First-principles data

Sr5As3F [I4/mcm] by r²SCAN+rVV10 => electron density-of-states effective mass 0.25 m₀, effective density of states in the conduction band at room temperature 3.2e+18 cm⁻³, gap to the next-higher conduction band 0.38 eV, m_h 0.63 m₀, valence-band density-of-states effective mass 1.2 m₀, effective DOS N_v (T = 300 K) 3.2e+19 cm⁻³
C4H16Cl4CuN6 [C2/c] by r²SCAN+rVV10 => electron density-of-states effective mass 14 m₀, effective density of states in the conduction band at room temperature 1.4e+21 cm⁻³, separation between the lowest conduction band and the next one of the same spin 3.79 eV, m_h 7.8 m₀, valence-band density-of-states effective mass 7.1 m₀, effective DOS N_v (T = 300 K) 4.7e+20 cm⁻³
Hg2PaBr4 [C2/m] by r²SCAN+rVV10 => electron density-of-states effective mass 10 m₀, effective density of states in the conduction band at room temperature 8.5e+20 cm⁻³, separation between the lowest conduction band and the next one of the same spin 0.10 eV, m_h 1.5 m₀, valence-band density-of-states effective mass 1.8 m₀, effective DOS N_v (T = 300 K) 5.8e+19 cm⁻³
Cs3MnH5 [I4/mcm] by r2SCAN => electron density-of-states effective mass 8.4 m₀, effective density of states in the conduction band at room temperature 6.2e+20 cm⁻³, separation between the lowest conduction band and the next one of the same spin 0.00 eV, m_h 0.89 m₀, valence-band density-of-states effective mass 0.85 m₀, effective DOS N_v (T = 300 K) 2e+19 cm⁻³
C20H20N2O6 [P-1] by r²SCAN+rVV10 => electron density-of-states effective mass 3.8 m₀, effective density of states in the conduction band at room temperature 1.9e+20 cm⁻³, gap to the next-higher conduction band 0.65 eV, m_h 5.5 m₀, valence-band density-of-states effective mass 5.6 m₀, effective DOS N_v (T = 300 K) 3.3e+20 cm⁻³
alpha-lithium gallium oxide by r2SCAN => electron density-of-states effective mass 0.43 m₀, effective density of states in the conduction band at room temperature 7.1e+18 cm⁻³, gap to the next-higher conduction band 2.93 eV, m_h 1.6 m₀, valence-band density-of-states effective mass 11 m₀, effective DOS N_v (T = 300 K) 8.8e+20 cm⁻³
Ni3V2O8 [Cmce] by r²SCAN+U => electron density-of-states effective mass 5.9 m₀, effective density of states in the conduction band at room temperature 3.6e+20 cm⁻³, separation between the lowest conduction band and the next one of the same spin 0.00 eV, opposite-spin CB edge relative to the overall CB minimum 0.03 eV, m_h 4.2 m₀, valence-band density-of-states effective mass 3.0 m₀
Fr2TlYF6 [Fm-3m] by r2SCAN => electron density-of-states effective mass 2.4 m₀, effective density of states in the conduction band at room temperature 9.1e+19 cm⁻³, gap to the next-higher conduction band 0.67 eV, m_h 1.3 m₀, valence-band density-of-states effective mass 3.0 m₀, effective DOS N_v (T = 300 K) 1.3e+20 cm⁻³
Ba2Mg3H10 [C2/m] by r2SCAN => electron density-of-states effective mass 0.88 m₀, effective density of states in the conduction band at room temperature 2.1e+19 cm⁻³, gap to the next-higher conduction band 0.57 eV, m_h 2.0 m₀, valence-band density-of-states effective mass 3.9 m₀, effective DOS N_v (T = 300 K) 1.9e+20 cm⁻³
ZnInAlTe2Se2 [C2] by r²SCAN+rVV10 => electron density-of-states effective mass 0.20 m₀, effective density of states in the conduction band at room temperature 2.2e+18 cm⁻³, gap to the next-higher conduction band 0.62 eV, m_h 0.42 m₀, valence-band density-of-states effective mass 2.1 m₀, effective DOS N_v (T = 300 K) 7.6e+19 cm⁻³
K5SnBi3 [P21/c] by r²SCAN+rVV10 => electron density-of-states effective mass 0.10 m₀, effective density of states in the conduction band at room temperature 8.3e+17 cm⁻³, gap to the next-higher conduction band 0.50 eV, m_h 0.55 m₀, valence-band density-of-states effective mass 0.89 m₀, effective DOS N_v (T = 300 K) 2.1e+19 cm⁻³
LiInSiF6 [P312] by r2SCAN => electron density-of-states effective mass 2.1 m₀, effective density of states in the conduction band at room temperature 7.6e+19 cm⁻³, gap to the next-higher conduction band 1.35 eV, m_h 1.6 m₀, valence-band density-of-states effective mass 2.4 m₀, effective DOS N_v (T = 300 K) 9.5e+19 cm⁻³
elemental selenium [Cc] by r²SCAN+rVV10 => electron density-of-states effective mass 1.8 m₀, effective density of states in the conduction band at room temperature 5.9e+19 cm⁻³, gap to the next-higher conduction band 0.21 eV, m_h 1.3 m₀, valence-band density-of-states effective mass 2.5 m₀, effective DOS N_v (T = 300 K) 9.9e+19 cm⁻³ [expt.: Se (trigonal, P3121): hole mass 1.4 m_e (density-of-states)]
C11H11NOS2 [P-1] by r²SCAN+rVV10 => electron density-of-states effective mass 4.6 m₀, effective density of states in the conduction band at room temperature 2.5e+20 cm⁻³, gap to the next-higher conduction band 0.13 eV, m_h 8.1 m₀, valence-band density-of-states effective mass 6.4 m₀, effective DOS N_v (T = 300 K) 4.1e+20 cm⁻³
C5H6O4 [P-1] by r²SCAN+rVV10 => electron density-of-states effective mass 7.0 m₀, effective density of states in the conduction band at room temperature 4.6e+20 cm⁻³, gap to the next-higher conduction band 0.04 eV, m_h 7.0 m₀, valence-band density-of-states effective mass 13 m₀, effective DOS N_v (T = 300 K) 1.2e+21 cm⁻³
CoSc2SnO6 [R3] by r²SCAN+U => electron density-of-states effective mass 0.57 m₀, effective density of states in the conduction band at room temperature 1.1e+19 cm⁻³, separation between the lowest conduction band and the next one of the same spin 0.22 eV, m_h 40 m₀, valence-band density-of-states effective mass 32 m₀, effective DOS N_v (T = 300 K) 4.5e+21 cm⁻³